Simulation summary

| crystal | symmetry | case | functional | remark | result | measured |
|---|---|---|---|---|---|---|
| FeN2 | Pnnm | (010) facet, film thickness 4.6 Å | GGA-PBEsol | - | net magnetic moment μ 0.35 μ_B/atom | - |
| NiWP2 | P63/mmc | (10-10) facet, film thickness 14.4 Å | BEEF-vdW | doubtful: it includes the strain energy of another functional's geometry | γ_surf 1.80 J/m^2 | - |
| Ag3PS3 | R3c | - | r²SCAN | - | ρ 5.056 g/cc; mean nearest-neighbour distance 2.267 Å; a 10.45 Å; length of lattice vector c 9.395 Å; average distance between P and its 3 nearest neighbours 2.143 Å | - |
| TiCoGe2 | P4/nmm | (100) facet, film thickness 5.5 Å | r2SCAN+rVV10 | - | γ_surf 2.16 J/m^2 | - |
| Sr12Ag2MgIn | Cmmm | - | GGA-PBEsol | doubtful: it relaxed to a cell whose proportions differ from the given one's by over 8% | E_f -0.11 eV/atom | - |
| La4Ag3Cu | P4/mmm | - | GGA-PBEsol | - | mean density of states in a window of roughly ±0.2 eV centred on EF 1.103 states/eV per atom; G_Hill 16.88 GPa; aggregate Young's modulus Y (VRH) 46.18 GPa; c11 71.75 GPa; c12 52.12 GPa; c13 51.23 GPa | - |
| Ca6Si2NF | Fm-3m | - | PET-MAD-S 1.6 (machine-learned potential) | - | G_Hill 45.92 GPa; aggregate Young's modulus Y (VRH) 105.8 GPa; c11 114.6 GPa; c12 18.74 GPa; c44 44.63 GPa; highest zone-center phonon frequency of the computed cell 477.4 cm-1 | - |
| Cu2Ag2Al3 | P1 | - | PET-MAD-S 1.6 (machine-learned potential) | - | shear sound speed (polycrystalline) 2.006 km s⁻¹; Debye temperature from elastic constants 274.4 K | - |
| Cu2ZnSiS3Se | Cm | (010) facet, film thickness 7.4 Å | r²SCAN | - | γ_surf 0.59 J/m^2 | - |
| ilmenite-type ZnSnO3 | R-3 | (0001) surface, 4.7 Å film | GGA-PBEsol | - | electron affinity 4.28 eV | - |
| B11 TiAu | P4/nmm | Na substituting for Ti, 25% Na | rev-vdW-DF2 | - | mean density of states in a window of roughly ±0.4 eV centred on EF 1.095 states/eV per atom | - |
| La3RhIn3Si2 | P31m | aluminum dopant on an indium site, site fraction 1/9 | PET-OMat-S (machine-learned potential) | - | substitution energy -0.11 eV | - |
| LuO2 | C2/m | (010) facet, film thickness 3.6 Å | TASK | - | electron affinity 0.30 eV | - |
| Sr4TeSeH4 | P2/m | - | GGA-PBEsol | doubtful: it relaxed to a cell whose proportions differ from the given one's by over 8% | V/N 20.7 Å3/atom | - |
| BiSbOS2 | Cm | - | WC | doubtful | hole conductivity effective mass (directional harmonic mean) 0.711 m₀ | - |
| defect chalcopyrite CdAl2S4 | - | germanium dopant on an aluminum site (site 2 of 2), site fraction 1/10 | r²SCAN | - | net μ_spin per cell 0.999 μB; largest atomic spin magnetic moment 0.189 μB | - |
| ordered Cu2ZrTe2.5S0.5 | Cm | - | PET-OMAD-S (machine-learned potential) | - | E_f -0.57 eV/atom | - |
| full-Heusler Co2FeAl | - | germanium dopant on an aluminum site, site fraction 1/8 | LDA | doubtful: it includes the strain energy of another functional's geometry | substitution energy 0.50 eV | - |
| Ti4CrC2N3 | R3m | sulfur dopant on a nitrogen site (site 1 of 3), site fraction 1/12 | r2SCAN+rVV10 | doubtful | net μ_spin per cell 8.851 μB | - |
| zinc-blende InAs | - | neutral indium vacancy, 32-atom simulation cell | r²SCAN | doubtful: the moment doesn't fit the electron count, so bands are partly filled on this k-mesh | net μ_spin per cell 0.700 μB; largest atomic spin magnetic moment 0.029 μB | - |
| Hf2NbCN2 | I4mm | (110) facet, film thickness 11.2 Å | PET-OMat-S (machine-learned potential) | - | γ_surf 1.19 J/m^2 | - |
| Sc3Rh7P4 | C2/m | neutral rhodium vacancy (site 2 of 4), 28-atom simulation cell | vdW-DF-C09 | doubtful: the average over energy may be far from the value at the Fermi level itself, and can even change the other way | mean density of states in a window of roughly ±0.4 eV centred on EF 0.548 states/eV per atom | - |
| KMnF3 | - | film with its surfaces parallel to the (100) planes, thickness ~9 Å, Br replacing the outermost F atoms | LDA | - | valence band maximum below the vacuum level 5.34 eV | - |
| ZrTa2 | Fd-3m | neutral tantalum vacancy, supercell of 24 atoms, under tantalum-rich conditions | N12 | doubtful: it includes the strain energy of another functional's geometry | defect formation energy 2.08 eV | - |
| KAgZrF6 | P312 | - | OFR2 | - | computed largest Eg near the Fermi energy 3.388 eV; computed HOMO-LUMO gap 3.388 eV | - |
| CdSnAsSb | Cc | Zn substituting for Cd, 1 in 8 | HSE06 | - | computed HOMO-LUMO gap 0.185 eV | - |
| WPt2 | Immm | - | r²SCAN | - | mean density of states in a window of roughly ±0.4 eV centred on EF 0.493 states/eV per atom | - |
| monoclinic Gd2O3 | C2/m | arsenic dopant on an oxygen site (site 3 of 5), site fraction 1/18 | GGA-PBEsol | - | net μ_spin per cell 83 μB; largest atomic spin magnetic moment 6.862 μB | - |
| Sb2S2Te | R-3m | sheet, 3 layers | PET-OMat-S+D3(BJ) (machine-learned potential) | - | cleaving energy 0.32 J/m^2 | - |
| BaBi2O6 | P-31m | (11-20) surface, 11.2 Å film | LDA | - | computed electronic band gap 1.14 eV | bulk BaBi2O6 (P-31m): optical gap 2.6 eV (diffuse reflectance) |
| NaIrS2 | P-3m1 | (10-10) facet, film thickness 15.7 Å | HSEsol | - | electron affinity 3.97 eV | - |
| TiSbTe | Immm | - | WC | - | mean density of states in a window of roughly ±0.4 eV centred on EF 0.310 states/eV per atom | - |